Computed values

According to RPBE, orthorhombic Al₃PAs₂ in No. 36 (-1.5% strain applied along the [010] axis) has a harmonic mean of the directional hole effective masses of 0.356 mₑ. At the PBEsol level, trigonal dilithium hexafluorozirconate (Li₂ZrF₆) in No. 162 (-1% equibiaxial strain in (0001)) (remark: doubtful) shows a harmonic mean of the directional hole effective masses of 3.940 mₑ.